Computed values

Crystal	Symmetry	System	Method	Remark	Result
Cu	Fm-3m	F-S pair (F on Cu's site and S on Cu's site), 108-site supercell, 3.74 Å apart, on lattice sites 4.37 Å apart, sharing 2 host neighbours	RPBE on rescaled r2SCAN geometries	the same calculation in r2SCAN missed its lab check on indium's pairs in Cu and Ag	binding energy Eb (positive values indicate an attractive interaction) 0.013 eV
amorphous In-Ga-Zn oxide (In:Ga:Zn = 4:1:1)	-	O atom (of a hydroxyl; neighbours Ga at 1.85 Å (which has 4 O), In at 2.16 Å (4 O); H at 1.007 Å; 1.01 Å from the defect) at an O vacancy holding two H (charge +2; as one H on metal and a hydroxyl; the missing O was bonded to 2 In, 1 Ga and 1 Zn; nearest metals In at 1.6 Å, Ga at 2.4 Å, In at 2.5 Å, Zn at 2.8 Å and In at 3.7 Å)	DFT-r2SCAN	such values missed their lab check; a learned potential made the glass	¹⁷O quadrupole coupling constant (C_Q) 5.52 MHz; electric field gradient asymmetry parameter 0.61
bare amorphous InGaZnO4 substrate	-	O atom (bonded to C; one of 5 alike) of intact adsorbed W(CO)6, areal coverage of 0.86 per square nanometer	r2SCAN on r2SCAN+rVV10 geometries	one small patch, and a learned potential made the glass; a bond of the surface opens	Bader effective charge of oxygen in the ground state -1.18 e; net Bader charge of the core-ionized oxygen atom, core-hole charge included -0.73 e; core-hole-induced increase in the adsorbate's Bader electron count (overestimates CT) 0.25; full span of initial-state O 1s XPS shifts within the set of like atoms (highest − lowest) 0.47 eV
amorphous HfO2 with 6.7 OH per nm²	-	surface Hf atom (bonded to 7 O; 3.3 Å below the surface's top heavy atom; one of 2 alike)	HSE06 ΔSCF on r2SCAN+rVV10 geometries	its lab check passed, but had no case like this; one small patch, and a learned potential made the glass; less sure for a transition metal in a compound	Hf 4f7/2 CLS relative to the substrate component 0.22 eV
bare Mo(110) slab	-	C atom (in C10H14CuO4; bonded to 3 H and C, and to Mo of the surface) of the adsorbed product of the step Cu(acac)2 → Cu(acac)* + acac*, areal coverage of 0.89 per square nanometer	PBEsol ΔSCF on r2SCAN+rVV10 geometries	its lab check passed, but had no case like this; the product may have lower forms	C 1s core-level binding energy relative to EF (calibrated against one experimental peak) 285.04 eV
gaseous RuMe2	-	name: dimethylruthenium	r2SCAN-D4//ωB97X-D3(BJ)	the singlet is spin-contaminated, so the true gap is probably about twice this	relative electronic energy of the singlet (triplet = 0) 0.34 eV
gaseous SiBr3I	-	name: tribromoiodosilane	r2SCAN-D4//ωB97X-D3(BJ)	-	first adiabatic ionization energy 9.48 eV
amorphous SiO2 with 4.1 OH/nm²	-	MoCl5 adsorbed on a full inhibitor layer of methanesulfonic acid (bound by MeSO3H + OH* → CH3SO3* + H2O; 3.4 per nm²), 1.45 nm² periodic slab, gas held at 10 Pa	transition-state theory on optB88-vdW//r2SCAN+rVV10	not checked against measurements; one patch of a glass that a learned potential made; the slab has a lower form; with estimated vibrations	log10 of the equilibrium fractional coverage of the molecular (non-dissociated) precursor state at 400 °C, ignoring its reactions -7.8
amorphous In-Ga-Zn oxide (In:Ga:Zn = 1:1:2)	-	Zn atom (neighbours O at 1.90, 1.96 and 2.00 Å; H at 1.64 Å; nearest metal Zn at 2.70 Å; 1.64 Å from the defect) at an O vacancy holding one H (charge -1; as H on metal; the missing O was bonded to 1 In, 1 Ga and 2 Zn; nearest metals In at 1.7 Å, In at 2.1 Å, Zn at 2.2 Å, Ga at 2.7 Å and Zn at 3.2 Å)	LAK on r2SCAN geometries	such values missed their lab check; a learned potential made the glass; metals trap two of the electrons, and in HSE06 such forms are almost never as stable as charge +1; includes a lasting rearrangement of the glass	⁶⁷Zn quadrupole coupling C_Q (eQV_zz/h) -17.3 MHz; electric field gradient asymmetry parameter 0.86
gas-phase ion-pair dissociation e⁻ + IrH2F → IrHF⁺ + H⁻ + e⁻	-	-	CCSD(T)//ωB97X-D3(BJ)	not checked against measurements	thermochemical threshold at 0 K 11.88 eV
Cl/Si(100)-(2×1) at one Cl per dimer atom	-	inhibitor layer of butanethiol (bound by BuSH + Cl* → C4H9S* + HCl), cell footprint 1.18 nm²	r2SCAN+rVV10	this method missed its lab check on layers' densities and losses; the full layer is unfavourable at 200 °C and 100 Pa; this layer may not form	saturated surface coverage, with filling stopped when sites run out or the energy gain per further molecule is more than 0.5 eV below that of the first 6.8 molecules per nm²
Ti(N(CH3)2)2(HCl)(NH2)Cl adsorbed on N/Ti-terminated TiN(100)	-	-	rev-vdW-DF2	-	closest Ti(ads)–N(surf) contact 1.96 Å; shortest Ti_ads–Ti_surf distance 2.94 Å; closest N(ads)–Ti(surf) contact 2.17 Å; closest Cl(ads)–Ti(surf) contact 2.60 Å; max. Ti-N bond length (adsorbate) 2.20 Å; C–N bond length in the adsorbate 1.47 Å